TbPO4 (space group P21/c) was studied in r2SCAN meta-GGA, where its density equals 6.16 g/cm³ and its energy above competing phases equals 29 meV/atom.
CaBi2Se4 (space group R-3m) (temperature: 900, carriers: electrons, doping: 19) was studied in strained cells' stresses (r2SCAN+rVV10), where its longitudinal modulus, as AMSET was given it equals 66 GPa.
La2Hg3 (space group Cmcm) was studied in r2SCAN meta-GGA, where its density equals 10.37 g/cm³, its energy above competing phases equals 30 meV/atom, its cohesive energy equals 2.41 eV/atom and its states at Fermi level equals 0.76 per eV per atom.
PbMn2O6 (space group P-31m) was studied in Boltzmann equation in r2SCAN+U, where its share of the lattice thermal conductivity that is tunnelling between modes at 300 K by the Boltzmann equation in r2SCAN+U equals 1.00 % and its mean width of the phonons, as a share of their frequency, in r2SCAN+U at 300 K equals 0.8 %.
Cs2P2S6 (space group Immm) was studied in r2SCAN+rVV10, where its volume equals 29.4 Å³ per atom.
Within vdW-DF3-opt2, ZrSnTe4 (space group Cmc21) is found to have a density of 6.36 g/cm³ and an energy above competing phases of 40 meV/atom.
LiMg3Cu8 (space group R3m) was studied in r2SCAN meta-GGA, where its formation energy equals -0.11 eV per atom.
Within r2SCAN meta-GGA, TbCoSi2 (space group Cmcm) is found to have a formation energy of -0.76 eV per atom.
Within r2SCAN+rVV10, the (201) surface plane of B20 CoSi (space group P213) (nonmagnetic calculation) is found to have a work function of 4.95 eV. As measured, CoSi (P213) has a work function of 4.87 eV (polycrystal).
Within r2SCAN+rVV10, ordered Ga0.5Al0.5Sb (space group R3m) is found to have a volume of 28.8 Å³ per atom.
Ti8O13 (space group P-1) was studied in r2SCAN+U+rVV10, where its density equals 4.28 g/cm³ and its energy above competing phases equals 7 meV/atom.
Within r2SCAN meta-GGA, HgTeO4 (space group C2/c) is found to have a net magnetic moment of 0.00 μB per atom.
The (210) surface plane of CsIOF4 (space group Pnma) was studied in r2SCAN+rVV10, where its surface energy equals 0.20 J/m².
Within r2SCAN meta-GGA, Sc6WO12 (space group R-3) is found to have a lattice thermal conductivity in its best direction at 300 K by the Boltzmann equation in r2SCAN of 7.08 W/(m K).
ordered CuAlSe0.5S1.5 (space group C2) was studied in AMSET without the carriers' screening of phonons (r2SCAN's bands fitted to HSE06's, with spin-orbit coupling), where its mobility of electrons at 900 K by AMSET equals 46 cm²/(V s), its peak power factor with electrons at 900 K by AMSET equals 18.8 μW/(cm K²), its Seebeck coefficient with 10¹⁹ electrons per cm³ at 900 K by AMSET equals -345 μV/K, its peak figure of merit with electrons at 900 K for an assumed lattice equals 0.74, its mobility of electrons at 900 K by AMSET along the second-best axis equals 46 cm²/(V s) and its rate at which polar phonons scatter electrons in the pure crystal at 900 K equals 101.0 per ps.
Within r2SCAN meta-GGA, Ti2Nb5 (space group C2/m) is found to have a shear modulus of 31 GPa and a Young's modulus of 87 GPa.